Calculations on the complex formed by a H interstitial and Au on a lattice site in diamond cubic silicon (charge -1, spin 1/2, about C1 symmetry, nucleus: Si with 3 Si at 2.32 to 2.35 Å, 1 Au at 2.45 Å and 1 H at 2.62 Å, with the most spin) with PBEsol on HSE06 geometries yield a Voronoi atomic spin population ρ of 0.162 electrons.